Calculated properties

* Rb2Mn2CoO4 [#15]: r²SCAN largest local spin magnetic moment μ_spin 4.360 μB